DFT results

crystal & symmetry & functional & result \\
\hline
AlGeMn & Cm & r2SCAN & intraband plasma frequency 3.92 eV; Fermi velocity v_F (rms) 5.38 ×10⁵ m/s; electrical resistivity times electron MFP 18.2 ×10⁻¹⁶ Ω m²; ω_p,min 2.40 eV; max. plasma freq. 5.62 eV; electrical resistivity times electron mean free path (ρ·λ) for transport along the best axis 9.44 ×10⁻¹⁶ Ω m² \\
CoCu2O4 & Fd-3m & HSE06 & calculated smallest direct band-gap energy E_g,dir 1.80 eV \\
AgBaSe2TeY & Cmcm & r2SCAN+rVV10 & mean atomic volume 29.2 Å³ per atom \\
RbVSe2 & Fddd & r2SCAN+rVV10 & C44 5.2 GPa; C55 5.2 GPa; C66 11.4 GPa \\
AgCuPtO4 & C2/m & r2SCAN & C11 187 GPa; C12 117 GPa; C13 111 GPa; C22 277 GPa; C23 106 GPa; C33 182 GPa \\
Cu3AgIn & C2/m & r2SCAN & Cu 3d PDOS per atom integrated over occupied states 9.8; Cu 3d-band center vs. E_F (occupied states) -2.99 eV; Ag 4d PDOS per atom integrated over occupied states 9.8; Ag 4d-band center vs. E_F (occupied states) -4.99 eV; In 5s PDOS per atom integrated over occupied states 1.3; In 5s-band center vs. E_F (occupied states) -6.28 eV \\
Sc2Fe3Rh & P63/mmc & r2SCAN & wavelength at the reflectance minimum 550 nm; reflectance at the dip 50 % \\
BeCdTe2 & P-4m2 & HSE06 & calculated smallest direct band-gap energy E_g,dir 2.50 eV; calculated band gap with SOC 2.05 eV; calculated smallest same-k valence-to-conduction gap with SOC 2.20 eV \\
Na2U2VS6 & C2/m & r2SCAN & U local moment 2.02 μ_B; V local moment 2.25 μ_B \\
InO6Sr2Ta & P2_1/c & r2SCAN & elastic shear modulus 80.1 GPa; Young's modulus 206 GPa; Poisson ratio 0.29; calculated density 7.01 g/cc; bulk modulus under hydrostatic loading 161 GPa; universal anisotropy index A^U 0.03 \\
Pb2NiNpO8 & Cmmm & HSE06 & calculated band gap 2.48 eV \\
BiPtTe & Pmn2_1 & r2SCAN+rVV10 & mean atomic volume 26.1 Å³ per atom \\
O6ScTaV & P4_2nm & r2SCAN+U & calculated density 6.17 g/cc \\
Nb4MnRu5 & C2/m & r2SCAN & ρλ along the worst axis 18.4 ×10⁻¹⁶ Ω m²; degree of transport spin polarisation -11 % \\
Br6CeMgRb & P-31c & r2SCAN+U & absolute value of the nuclear quadrupole coupling constant of magnesium 0.644 MHz; maximum magnesium nuclear quadrupole resonance (NQR) frequency 0.193 MHz; electric field gradient V_zz at Br -9.47 ×10²¹ V/m²; EFG asymmetry (Br) 0.55; absolute value of the nuclear quadrupole coupling constant of bromine 70.7 MHz; maximum bromine nuclear quadrupole resonance (NQR) frequency 37.1 MHz \\
Cs4Mo5O15(P2O7) & C2221 & r2SCAN & band gap E_g neglecting spin-orbit coupling (r2SCAN) 3.67 eV \\
Cs2UBr5Cl & I4mm & r2SCAN+U & electric field gradient V_zz at Cs 0.83 ×10²¹ V/m²; EFG asymmetry (Cs) 0.06; absolute value of the nuclear quadrupole coupling constant of cesium 0.069 MHz; maximum cesium nuclear quadrupole resonance (NQR) frequency 0.015 MHz; electric field gradient V_zz at Cl 2.20 ×10²¹ V/m²; EFG asymmetry (Cl) 0.03 \\
Bi2In3 & C2/c & r2SCAN+rVV10 & intraband plasma frequency 4.14 eV; Fermi velocity v_F (rms) 7.14 ×10⁵ m/s; electrical resistivity times electron MFP 22.4 ×10⁻¹⁶ Ω m²; ω_p,min 3.40 eV; max. plasma freq. 5.06 eV; electrical resistivity times electron mean free path (ρ·λ) for transport along the best axis 15.5 ×10⁻¹⁶ Ω m² \\
Pt5RhY6 & Immm & r2SCAN & Y 4d PDOS per atom integrated over occupied states 2.0; Y 4d-band center vs. E_F (occupied states) -3.01 eV; Rh 4d PDOS per atom integrated over occupied states 8.5; Rh 4d-band center vs. E_F (occupied states) -2.28 eV; Pt 5d PDOS per atom integrated over occupied states 9.0; Pt 5d-band center vs. E_F (occupied states) -3.54 eV \\
CsK5F6 & C2/m & r2SCAN & splitting of the top two valence bands 0.00 eV \\
Ti3Cu & P4/mmm & r2SCAN & spectral reflectance R(λ) at 450 nm 55 %; spectral reflectance R(λ) at 550 nm 53 %; spectral reflectance R(λ) at 633 nm 65 %; spectral reflectance R(λ) at 650 nm 67 % \\
I3La4Si4 & C2/m & r2SCAN+rVV10 & d_NN(Si–Si) 2.38 Å; shortest La–Si distance 3.00 Å; shortest La–I distance 3.24 Å \\
Ac2Rb3ScTe6 & C2/m & r2SCAN+rVV10 & average partial charge on rubidium by Bader partitioning 0.78 e; average partial charge on scandium by Bader partitioning 1.75 e; average partial charge on actinium by Bader partitioning 1.91 e; average partial charge on tellurium by Bader partitioning -1.32 e \\
La2Ir4SnGe3 & P-4m2 & r2SCAN & electric field gradient V_zz at La 6.89 ×10²¹ V/m²; EFG asymmetry (La) 0.16; absolute value of the nuclear quadrupole coupling constant of lanthanum 34.3 MHz; maximum lanthanum nuclear quadrupole resonance (NQR) frequency 7.33 MHz; electric field gradient V_zz at Sn -12.3 ×10²¹ V/m²; EFG asymmetry (Sn) 0.00 \\